Relaxed structures from a DFT study of a Si vacancy near the interface of Al2O3 on Si(001)

They can include metastable forms and reference structures, such as a clean host or a free molecule. Learned potentials proposed many of the starting structures, and made any amorphous part.

A periodic cell (Al54H4O93Si103, charge -2, net moment 2 μB), relaxed in r2SCAN:
254
Lattice="10.8885 0 0 0 10.8885 0 0.0498 0.3116 31.9149" pbc="T T T"
O 1.478 4.266 0.027
O 4.058 7.102 0.116
Si 0.258 5.312 0.541
Si 6.019 10.447 0.517
Si 8.386 2.594 0.572
Si 5.128 5.93 0.557
Si 10.714 0.454 0.711
Si 2.584 3.212 0.718
Si 3.063 8.262 0.732
Si 7.753 8.783 0.669
Si 1.398 6.982 1.831
Si 6.889 1.353 1.868
Si 9.586 4.182 1.894
Si 6.826 6.984 1.866
Si 9.511 9.721 1.915
Si 1.45 1.571 1.979
Si 4.132 4.354 2.012
Si 4.322 9.697 2.019
Si 5.553 2.86 3.195
Si 8.23 5.606 3.199
Si 0.056 8.342 3.206
Si 2.861 0.179 3.267
Si 2.725 5.673 3.337
Si 8.23 0.164 3.389
Si 0.025 2.874 3.353
Si 5.559 8.288 3.395
Si 4.176 1.564 4.634
Si 6.913 4.221 4.606
Si 9.586 6.976 4.595
Si 1.428 9.714 4.597
Si 9.589 1.528 4.736
Si 1.399 4.269 4.68
Si 4.125 6.975 4.698
Si 6.897 9.66 4.737
Si 0.107 0.186 6.042
Si 5.519 0.188 6.027
Si 2.771 2.881 6.011
Si 0.024 5.617 6.022
Si 5.513 5.569 5.975
Si 8.271 8.305 6.046
Si 2.763 8.358 6.006
Si 8.289 2.939 6.089
Si 4.135 4.25 7.348
Si 6.902 1.533 7.396
Si 1.385 1.608 7.439
Si 6.876 6.922 7.359
Si 1.423 6.973 7.359
Si 4.125 9.706 7.366
Si 9.614 9.708 7.381
Si 9.744 4.204 7.501
Si 2.738 0.167 8.725
Si 5.487 2.889 8.704
Si 2.727 5.547 8.723
Si 8.252 5.564 8.726
Si 0.062 8.33 8.719
Si 5.488 8.3 8.711
Si 8.295 0.201 8.774
Si 1.178 4.045 9.736
Si 9.746 1.66 9.942
Si 4.116 1.52 10.046
Si 4.118 6.917 10.049
Si 6.879 9.681 10.024
Si 6.872 4.211 10.082
Si 9.57 6.982 10.066
Si 1.381 9.69 10.111
Si 2.633 2.871 11.267
Si 0.06 5.522 11.269
Si 5.522 0.172 11.361
Si 10.848 0.169 11.431
Si 8.223 2.785 11.385
Si 5.519 5.589 11.427
Si 2.749 8.275 11.408
Si 8.201 8.323 11.438
Si 4.099 4.143 12.626
Si 9.528 4.269 12.662
Si 1.352 6.878 12.727
Si 4.173 9.675 12.657
Si 1.383 1.508 12.758
Si 6.838 1.484 12.817
Si 6.89 6.95 12.839
Si 9.521 9.678 12.844
Si 10.832 2.931 14.027
Si 2.808 5.5 13.976
Si 2.834 10.986 14.031
Si 5.416 2.846 14.119
Si 10.861 8.236 14.139
Si 5.513 8.406 14.092
Si 8.268 5.548 14.201
Si 8.14 11.026 14.27
Si 4.131 6.95 15.245
Si 1.428 4.181 15.345
Si 1.422 9.648 15.34
Si 4.089 1.458 15.538
Si 9.493 1.651 15.514
Si 6.801 4.177 15.501
Si 9.581 6.917 15.68
Si 6.756 9.662 15.712
Si 0.463 0.593 16.395
Si 2.153 2.276 16.547
Si 5.673 5.883 16.628
Si 2.654 8.118 16.602
Si 0.505 5.79 16.746
Si 7.936 2.723 17.02
Si 7.952 8.075 17.028
Si 5.577 0.414 17.074
O 1.561 6.999 17.193
O 6.827 6.879 17.323
O 6.95 1.371 17.513
H 4.875 5.34 17.748
H 0.178 0.325 17.841
O 3.572 8.71 17.79
O 2.184 2.353 18.226
O 0.422 5.024 18.209
O 8.488 8.726 18.416
O 8.249 3.34 18.467
O 5.185 0.368 18.736
Al 1.078 3.617 19.224
Al 1.602 0.847 19.251
O 1.509 10.019 19.302
Al 7.008 0.888 19.385
Al 3.714 8.278 19.446
O 8.773 0.607 19.603
O 2.52 4.669 19.572
O 5.417 7.625 19.605
O 0.343 2.052 19.687
Al 1.164 6.044 19.715
O 5.449 4.686 19.834
O 7.925 5.617 19.857
Al 8.637 9.636 19.928
Al 6.264 6.169 19.998
O 2.247 7.467 20.018
Al 7.604 3.778 20.123
O 10.691 7.2 20.088
O 6.573 2.283 20.325
O 6.9 10.172 20.339
Al 4.43 0.209 20.406
Al 0.855 8.771 20.356
O 2.884 1.052 20.495
Al 9.824 1.606 20.617
Al 3.917 4.423 20.558
O 0.312 4.672 20.581
Al 9.118 6.64 20.691
O 4.271 9.402 20.708
O 10.165 9.621 20.808
Al 6.011 8.716 20.972
O 8.077 8.108 21.094
O 9.061 3.141 21.152
O 4.134 3.035 21.627
O 6.111 6.612 21.773
O 5.207 0.73 21.933
O 10.601 0.933 22.043
O 3.413 5.49 21.992
Al 2.82 1.892 22.051
Al 5.848 2.495 22.063
O 6.925 4.052 22.061
Al 10.432 4.441 22.129
O 1.374 9.207 22.118
O 9.086 5.698 22.227
O 1.531 3.097 22.385
Al 10.642 10.037 22.514
Al 4.656 6.463 22.738
O 6.208 9.133 22.745
O 7.365 1.664 22.909
Al 8.21 8.442 22.89
Al 6.661 10.927 22.902
Al 8.324 3.118 22.961
Al 2.177 4.636 22.961
O 0.723 5.597 23.061
Al 7.223 5.576 23.088
O 9.997 8.301 23.186
O 2.183 0.879 23.333
O 3.982 7.956 23.267
O 8.347 10.213 23.257
O 10.069 3.175 23.434
Al 2.429 8.766 23.411
Al 0.434 1.819 23.496
Al 10.908 6.985 23.947
O 5.297 2.729 23.975
O 5.487 5.572 23.983
O 7.654 7.148 23.96
O 10.752 10.817 24.245
O 7.957 4.35 24.307
Al 4.984 9.173 24.28
O 2.999 4.123 24.416
O 5.732 10.827 24.505
O 1.468 7.837 24.577
Al 4.754 4.207 24.706
O 3.202 9.748 24.736
Al 9.135 10.489 24.839
Al 2.144 0.45 25.092
Al 5.079 1.424 25.1
O 1.046 2.067 25.286
O 10.251 6.159 25.359
Al 8.875 5.058 25.595
Al 7.404 7.677 25.65
O 3.448 1.577 25.711
O 5.714 8.287 25.652
O 8.551 9.052 25.703
Al 2.317 3.175 25.855
O 8.556 0.62 26.182
Al 2.011 8.447 26.196
O 7.724 6.095 26.448
O 1.438 10.229 26.443
O 4.493 4.346 26.486
O 1.856 4.932 26.516
O 5.881 2.024 26.573
O 9.879 4.219 26.812
O 3.476 7.441 26.769
Al 0.291 5.745 26.912
Al 3.387 5.704 27.07
Al 7.364 1.381 27.187
O 0.807 7.525 27.176
Al 5.192 8.113 27.427
Al 8.229 9.757 27.368
O 2.73 2.911 27.749
Al 4.73 2.874 27.689
O 7.259 8.288 27.683
Al 0.419 10.859 27.767
Al 9.687 2.981 28.009
O 9.938 9.724 27.954
O 7.971 2.658 28.187
Al 7.625 6.588 28.177
O 7.059 10.893 28.219
O 10.62 1.517 28.349
O 5.662 6.546 28.271
O 4.698 9.438 28.38
O 9.451 6.884 28.523
Al 10.65 8.135 28.479
O 0.535 5.229 28.675
O 4.435 1.362 28.779
Al 1.915 4.199 28.935
O 3.323 5.285 28.855
O 1.812 10.944 28.941
Al 2.705 1.55 28.962
O 5.61 3.788 28.961
Al 5.463 10.761 29.142
O 7.974 5.229 29.299
Al 5.009 5.411 29.438
Al 7.291 3.644 29.55
Al 9.831 5.414 29.631
O 9.927 3.526 29.686
O 1.649 2.688 29.914
O 0.582 8.601 29.867
Al 10.849 2.078 30.22
Al 1.417 9.949 30.398
O 5.725 10.934 30.85
O 0.409 0.43 31.048
O 5.543 5.566 31.046
O 7.563 3.164 31.161
O 10.329 6.028 31.164
H 8.221 8.726 31.193
H 3.444 2.907 31.539
O 2.658 9.605 31.487
O 9.811 2.003 31.881

A periodic cell (Al54H4O93Si103, charge -3, net moment 1 μB), relaxed in r2SCAN:
254
Lattice="10.8885 0 0 0 10.8885 0 0.0498 0.3116 31.9149" pbc="T T T"
O 4.101 7.125 0.074
Si 8.404 2.581 0.545
Si 0.259 5.383 0.503
Si 6.051 10.439 0.506
Si 2.621 3.272 0.623
Si 5.159 5.953 0.554
Si 7.784 8.786 0.648
Si 10.729 0.451 0.68
Si 3.106 8.288 0.688
Si 6.903 1.357 1.847
Si 1.444 7.001 1.797
Si 1.47 1.619 1.901
Si 9.637 4.165 1.854
Si 6.861 6.996 1.855
Si 9.536 9.724 1.896
Si 4.122 4.391 1.982
Si 4.349 9.707 2.005
Si 5.543 2.865 3.147
Si 2.882 0.211 3.221
Si 8.27 5.608 3.166
Si 0.076 8.34 3.175
Si 0.061 2.878 3.33
Si 2.731 5.687 3.328
Si 8.245 0.164 3.366
Si 5.579 8.292 3.384
Si 6.909 4.225 4.55
Si 4.186 1.582 4.615
Si 9.616 6.976 4.579
Si 1.446 9.722 4.551
Si 9.606 1.524 4.699
Si 1.417 4.279 4.669
Si 4.144 6.986 4.691
Si 6.915 9.666 4.727
Si 0.141 0.191 6.002
Si 5.53 0.197 6.01
Si 2.771 2.876 6.004
Si 8.284 2.952 6.022
Si 0.025 5.602 6.015
Si 5.53 5.57 5.961
Si 8.294 8.31 6.031
Si 2.773 8.368 5.992
Si 4.138 4.254 7.339
Si 6.909 6.916 7.349
Si 6.926 1.547 7.367
Si 1.294 1.687 7.427
Si 1.437 6.962 7.351
Si 4.124 9.731 7.358
Si 9.644 9.725 7.355
Si 9.787 4.106 7.452
Si 2.715 0.228 8.686
Si 5.509 2.9 8.687
Si 2.721 5.526 8.74
Si 8.313 5.531 8.688
Si 0.085 8.341 8.702
Si 5.515 8.319 8.696
Si 8.351 0.245 8.756
Si 1.17 3.995 9.778
Si 9.821 1.732 9.921
Si 4.125 1.541 10.031
Si 4.137 6.926 10.023
Si 9.61 6.969 10.046
Si 6.923 9.709 9.996
Si 6.903 4.226 10.062
Si 1.408 9.714 10.088
Si 5.551 0.192 11.336
Si 2.688 2.912 11.293
Si 0.119 5.544 11.281
Si 10.886 0.202 11.414
Si 8.262 2.812 11.373
Si 5.55 5.609 11.41
Si 2.779 8.297 11.39
Si 8.239 8.334 11.41
Si 4.154 4.162 12.644
Si 4.204 9.696 12.643
Si 9.563 4.298 12.659
Si 1.384 6.911 12.729
Si 1.425 1.528 12.756
Si 6.87 1.505 12.8
Si 6.922 6.969 12.821
Si 9.558 9.697 12.821
Si 10.858 2.946 14.022
Si 2.841 5.523 13.972
Si 2.869 11.003 14.03
Si 5.468 2.865 14.132
Si 10.895 8.267 14.134
Si 5.542 8.421 14.078
Si 8.298 5.568 14.197
Si 8.168 0.151 14.251
Si 4.165 6.966 15.246
Si 1.455 4.2 15.337
Si 1.458 9.665 15.339
Si 4.117 1.48 15.541
Si 9.517 1.661 15.509
Si 6.848 4.193 15.519
Si 9.611 6.943 15.669
Si 6.782 9.682 15.698
Si 0.494 0.611 16.381
Si 2.173 2.296 16.545
Si 5.706 5.899 16.631
Si 2.682 8.129 16.601
Si 0.528 5.804 16.738
Si 7.969 2.726 17.037
Si 7.979 8.095 17.017
Si 5.595 0.427 17.072
O 1.587 7.009 17.179
O 6.853 6.905 17.315
O 6.967 1.382 17.521
H 0.209 0.348 17.831
H 4.916 5.361 17.76
O 3.583 8.711 17.807
O 2.166 2.361 18.226
O 0.438 5.036 18.201
O 8.505 8.74 18.41
O 8.287 3.318 18.496
O 5.198 0.374 18.738
Al 1.588 0.838 19.239
Al 1.05 3.611 19.228
O 1.486 10.01 19.312
Al 7.008 0.882 19.393
Al 3.707 8.258 19.458
O 8.769 0.592 19.61
O 2.486 4.65 19.619
O 5.406 7.592 19.637
O 0.335 2.039 19.701
Al 1.144 6.03 19.735
O 5.404 4.671 19.859
O 7.91 5.586 19.88
Al 8.631 9.619 19.935
Al 6.247 6.132 20.044
O 2.235 7.453 20.023
O 10.677 7.19 20.102
Al 7.63 3.75 20.15
O 6.574 2.275 20.34
O 6.899 10.157 20.343
Al 4.425 0.211 20.406
Al 0.839 8.758 20.365
O 2.874 1.048 20.484
Al 9.817 1.583 20.63
Al 3.887 4.4 20.597
O 0.248 4.667 20.567
Al 9.114 6.603 20.716
O 4.266 9.403 20.697
O 10.149 9.6 20.821
Al 6.001 8.71 20.971
O 8.064 8.078 21.1
O 9.064 3.114 21.183
O 4.111 3.004 21.657
O 6.111 6.568 21.808
O 5.21 0.714 21.936
Al 2.764 1.883 22.044
O 3.399 5.462 22.032
O 10.57 0.904 22.057
Al 5.838 2.485 22.092
O 6.927 4.03 22.085
Al 10.442 4.398 22.149
O 1.351 9.173 22.129
O 9.083 5.668 22.256
O 1.492 3.106 22.378
Al 10.615 10.005 22.529
O 6.189 9.11 22.742
Al 4.652 6.428 22.766
O 7.363 1.64 22.925
Al 8.194 8.406 22.899
Al 6.657 10.904 22.898
Al 8.315 3.098 22.995
Al 2.172 4.609 23.013
O 0.716 5.571 23.076
Al 7.209 5.551 23.123
O 9.98 8.267 23.197
O 8.335 10.181 23.245
O 2.108 0.857 23.302
O 3.969 7.925 23.254
Al 2.412 8.717 23.411
Al 0.395 1.766 23.528
O 10.057 3.142 23.469
O 5.326 2.742 24.002
O 5.479 5.548 24.015
Al 10.887 6.951 23.964
O 7.63 7.131 23.989
O 7.951 4.333 24.346
Al 4.959 9.16 24.27
O 10.712 10.789 24.256
O 2.994 4.063 24.45
O 5.749 10.8 24.507
O 1.455 7.801 24.591
O 3.195 9.736 24.68
Al 4.743 4.199 24.77
Al 9.089 10.482 24.841
Al 2.144 0.396 25.062
Al 5.089 1.404 25.087
O 1.016 2.002 25.312
O 10.229 6.14 25.378
O 3.445 1.498 25.591
Al 8.846 5.072 25.633
Al 7.346 7.677 25.676
O 5.64 8.253 25.657
O 8.5 9.052 25.706
Al 2.288 3.111 25.889
O 8.52 0.627 26.175
Al 1.954 8.38 26.231
O 1.428 10.171 26.432
O 4.497 4.399 26.543
O 1.792 4.894 26.497
O 7.687 6.098 26.483
O 5.845 2.015 26.587
O 9.859 4.265 26.886
O 3.4 7.371 26.85
Al 0.284 5.699 26.95
Al 7.337 1.384 27.196
Al 3.267 5.609 27.177
O 0.723 7.496 27.183
Al 5.109 8.085 27.438
Al 8.192 9.755 27.372
O 2.837 2.795 27.613
Al 4.693 2.866 27.704
O 7.197 8.296 27.664
Al 0.412 10.862 27.737
O 9.914 9.737 27.946
Al 9.679 2.992 28.038
O 7.962 2.66 28.196
Al 7.556 6.61 28.208
O 7.034 10.893 28.224
O 5.624 6.56 28.339
O 10.581 1.508 28.354
O 4.654 9.437 28.375
Al 10.606 8.146 28.492
O 9.344 6.967 28.616
O 0.511 5.366 28.794
O 4.436 1.366 28.856
Al 2.693 1.625 28.909
O 1.804 10.998 28.906
O 5.581 3.786 28.977
O 3.249 5.252 29.008
Al 5.427 10.757 29.143
O 7.936 5.22 29.297
Al 7.252 3.637 29.546
Al 4.979 5.395 29.475
Al 9.745 5.469 29.64
O 9.953 3.555 29.702
Al 1.749 4.537 29.721
O 0.623 8.617 29.828
O 1.632 2.721 29.897
Al 10.848 2.05 30.18
Al 1.459 9.973 30.345
O 5.75 10.89 30.846
O 0.427 0.419 31.024
O 7.567 3.157 31.147
O 5.568 5.541 31.067
O 10.262 6.088 31.177
H 8.239 8.725 31.169
H 3.503 3.002 31.446
O 2.697 9.621 31.439
O 1.612 4.708 31.604
O 9.81 1.979 31.839

A periodic cell (Al54H4O93Si103, charge -4), relaxed in r2SCAN:
254
Lattice="10.8885 0 0 0 10.8885 0 0.0498 0.3116 31.9149" pbc="T T T"
O 4.132 7.064 0.065
Si 6.122 10.406 0.525
Si 8.434 2.526 0.589
Si 2.668 3.217 0.609
Si 0.263 5.294 0.559
Si 5.199 5.903 0.556
Si 7.823 8.729 0.636
Si 10.767 0.397 0.693
Si 3.139 8.24 0.663
Si 1.469 6.95 1.778
Si 1.503 1.601 1.888
Si 6.903 6.938 1.851
Si 9.552 9.672 1.896
Si 7.044 1.257 1.966
Si 9.714 4.02 1.963
Si 4.177 4.332 1.984
Si 4.383 9.674 1.966
Si 0.118 8.313 3.145
Si 2.89 0.164 3.161
Si 5.611 2.802 3.156
Si 8.315 5.529 3.161
Si 2.756 5.643 3.303
Si 5.606 8.265 3.352
Si 8.509 0.161 3.532
Si 0.063 2.605 3.494
Si 9.612 6.973 4.544
Si 1.289 9.882 4.489
Si 4.18 1.543 4.572
Si 7.01 4.118 4.571
Si 1.405 4.222 4.593
Si 4.134 6.992 4.647
Si 6.955 9.665 4.646
Si 10.38 0.77 5.325
Si 5.54 0.175 5.948
Si 8.45 2.686 5.949
Si 2.783 2.89 5.948
Si 0.051 5.608 5.944
Si 5.556 5.553 5.904
Si 2.703 8.446 5.882
Si 8.281 8.32 5.993
Si 1.222 1.523 7.105
Si 9.63 9.909 7.105
Si 6.879 1.577 7.319
Si 4.141 4.268 7.278
Si 9.542 4.267 7.313
Si 1.393 7.046 7.27
Si 6.856 6.967 7.293
Si 4.087 9.744 7.28
Si 0.013 8.48 8.548
Si 2.649 0.229 8.56
Si 8.235 0.166 8.633
Si 0.053 2.91 8.633
Si 2.773 5.657 8.62
Si 5.467 8.359 8.629
Si 5.47 2.922 8.655
Si 8.209 5.645 8.676
Si 4.064 1.54 9.946
Si 9.575 1.545 10.03
Si 1.406 4.281 9.984
Si 6.853 4.263 10.027
Si 4.14 6.979 10.02
Si 9.575 7.09 9.954
Si 1.383 9.73 10.006
Si 6.867 9.703 9.995
Si 5.5 0.219 11.289
Si 2.74 2.889 11.337
Si 0.041 5.693 11.291
Si 2.749 8.339 11.347
Si 0.035 0.183 11.42
Si 8.182 2.887 11.394
Si 5.54 5.646 11.399
Si 8.213 8.361 11.392
Si 9.535 4.352 12.646
Si 4.174 9.726 12.616
Si 4.157 4.213 12.657
Si 1.375 6.984 12.734
Si 6.813 1.522 12.79
Si 1.398 1.565 12.776
Si 6.909 7.001 12.82
Si 9.522 9.726 12.813
Si 2.806 5.559 13.949
Si 2.853 0.142 14.001
Si 10.832 2.995 13.991
Si 5.519 8.455 14.042
Si 5.446 2.887 14.133
Si 10.882 8.315 14.122
Si 8.131 0.201 14.236
Si 8.269 5.609 14.185
Si 4.154 6.993 15.215
Si 1.439 4.217 15.319
Si 1.464 9.691 15.328
Si 4.095 1.493 15.527
Si 9.492 1.707 15.478
Si 6.839 4.211 15.507
Si 9.599 6.976 15.648
Si 6.756 9.713 15.671
Si 0.476 0.634 16.334
Si 2.143 2.305 16.493
Si 5.698 5.93 16.595
Si 2.679 8.145 16.571
Si 0.523 5.835 16.701
Si 5.592 0.447 17.032
Si 7.957 2.736 17.008
Si 7.957 8.12 16.98
O 1.58 7.035 17.159
O 6.834 6.934 17.3
O 6.961 1.397 17.509
H 4.903 5.389 17.721
H 0.151 0.344 17.775
O 3.577 8.715 17.789
O 2.143 2.386 18.183
O 0.424 5.07 18.171
O 8.486 8.757 18.378
O 8.293 3.32 18.471
O 5.203 0.375 18.713
Al 1.577 0.845 19.181
Al 1.022 3.618 19.18
O 1.451 10.019 19.295
Al 6.998 0.877 19.367
Al 3.696 8.251 19.436
O 8.76 0.584 19.592
O 2.454 4.65 19.617
O 5.39 7.577 19.643
O 0.326 2.039 19.677
Al 1.121 6.033 19.712
O 5.369 4.67 19.84
O 7.895 5.569 19.872
Al 8.62 9.611 19.915
Al 6.232 6.114 20.046
O 2.219 7.456 20.003
Al 7.644 3.732 20.128
O 10.66 7.193 20.092
O 6.571 2.272 20.32
Al 0.825 8.76 20.349
O 6.895 10.152 20.336
Al 4.411 0.216 20.371
O 2.859 1.052 20.445
O 0.202 4.67 20.53
Al 9.818 1.565 20.61
Al 3.859 4.392 20.584
Al 9.108 6.58 20.706
O 4.252 9.407 20.668
O 10.13 9.591 20.816
Al 5.983 8.716 20.95
O 8.053 8.058 21.085
O 9.062 3.093 21.172
O 4.094 2.994 21.645
O 6.108 6.534 21.81
O 5.202 0.705 21.908
O 10.562 0.89 22.045
Al 2.733 1.877 22.01
O 3.388 5.45 22.029
Al 5.827 2.473 22.072
O 6.921 4.011 22.077
Al 10.444 4.372 22.129
O 1.338 9.159 22.122
O 9.076 5.647 22.249
O 1.469 3.111 22.349
Al 10.599 9.99 22.52
O 6.172 9.093 22.723
Al 4.649 6.405 22.763
O 7.355 1.622 22.907
Al 8.183 8.383 22.885
Al 6.646 10.887 22.874
Al 8.308 3.08 22.982
Al 2.165 4.595 23.01
Al 7.203 5.53 23.117
O 0.708 5.557 23.062
O 3.96 7.901 23.247
O 9.97 8.245 23.195
O 8.322 10.158 23.235
O 2.091 0.859 23.283
Al 2.402 8.694 23.4
Al 0.378 1.743 23.525
O 10.048 3.122 23.461
O 5.322 2.726 23.994
O 5.469 5.528 24.017
Al 10.875 6.926 23.962
O 7.619 7.115 23.985
O 10.694 10.775 24.245
O 7.945 4.31 24.339
Al 4.952 9.143 24.259
O 2.983 4.04 24.445
O 5.746 10.782 24.489
O 1.448 7.779 24.587
O 3.193 9.732 24.643
Al 4.733 4.177 24.769
Al 9.071 10.466 24.834
Al 2.142 0.376 25.043
Al 5.09 1.385 25.077
O 1.013 1.977 25.306
O 10.232 6.099 25.377
O 3.444 1.474 25.573
Al 8.845 5.035 25.633
Al 7.337 7.651 25.678
O 5.629 8.236 25.656
O 8.485 9.036 25.701
Al 2.289 3.08 25.89
O 8.516 0.62 26.162
Al 1.933 8.339 26.238
O 1.424 10.136 26.417
O 4.491 4.368 26.543
O 1.791 4.859 26.506
O 7.691 6.068 26.48
O 5.844 1.985 26.583
O 9.852 4.224 26.891
O 3.39 7.343 26.857
Al 0.278 5.653 26.965
Al 7.335 1.355 27.199
Al 3.265 5.577 27.191
O 0.706 7.455 27.186
Al 5.109 8.055 27.447
Al 8.189 9.717 27.375
O 2.845 2.751 27.609
Al 4.697 2.829 27.712
O 7.198 8.252 27.658
Al 0.414 10.824 27.737
O 9.911 9.696 27.938
Al 9.672 2.95 28.051
O 7.955 2.616 28.219
Al 7.557 6.564 28.212
O 7.035 10.854 28.213
O 5.62 6.519 28.335
O 10.579 1.466 28.353
O 4.673 9.399 28.403
Al 10.596 8.107 28.501
O 9.339 6.926 28.642
O 0.511 5.329 28.811
O 4.439 1.326 28.86
Al 2.694 1.588 28.913
O 1.813 10.955 28.891
O 5.587 3.746 28.984
O 3.25 5.215 29.016
Al 5.443 10.726 29.171
O 7.937 5.169 29.297
Al 4.983 5.354 29.483
Al 7.253 3.591 29.588
O 9.954 3.508 29.708
Al 9.743 5.418 29.669
Al 1.751 4.502 29.75
O 0.624 8.583 29.823
O 1.628 2.683 29.89
Al 10.848 2.005 30.198
Al 1.474 9.932 30.34
O 5.82 10.899 30.857
O 0.454 0.378 31.018
O 5.604 5.494 31.061
H 8.243 8.65 31.147
O 7.589 3.128 31.192
O 10.258 5.979 31.226
H 3.545 3.025 31.384
O 2.742 9.551 31.387
O 1.638 4.66 31.625
O 9.826 1.919 31.843
